Computed values

Formula, Space group, Case, Method, Remark, Result
WVS2Te2, P-6m2, -, DFT (PBE), -, density of states within about 0.4 eV of the Fermi level 0.437 states/eV per atom; spin polarisation near the Fermi level -21.30 %; largest spin moment on one atom 0.601 μB
La4Ag8MgIn3, Pm-3m, -, r2SCAN meta-GGA, -, density of states within about 0.4 eV of the Fermi level 0.505 states/eV per atom
AuCu2AsS4, P-42m, "Zn substituting for Au, 1 in 4", DFT (PBE), "doubtful: the average over energy may be far from the value at the Fermi level itself, and can even change the other way", density of states within about 0.4 eV of the Fermi level 0.453 states/eV per atom
CaPd2Ge2, I4/mmm, "lead dopant on a germanium site, sublattice concentration 1/10", r2SCAN meta-GGA, -, density of states within about 0.4 eV of the Fermi level 0.433 states/eV per atom
SrCd2PSb, P3m1, "neutral strontium-site vacancy, calculated in a cell of 30 atoms", DFT (PBEsol), -, density of states within about 0.4 eV of the Fermi level 0.213 states/eV per atom
SrIrP, P213, "neutral iridium-site vacancy, calculated in a cell of 24 atoms", r2SCAN+rVV10, -, density of states within about 0.4 eV of the Fermi level 0.288 states/eV per atom
MnP-type RhGe, -, "neutral germanium antisite on the rhodium site, calculated in a cell of 32 atoms", DFT (PBEsol), -, density of states within about 0.4 eV of the Fermi level 0.361 states/eV per atom
Hf2ZrW3N6, P-6, "neutral Hf vacancy (site 2 of 2), 36-atom cell", DFT (PBEsol), -, density of states within about 0.4 eV of the Fermi level 0.247 states/eV per atom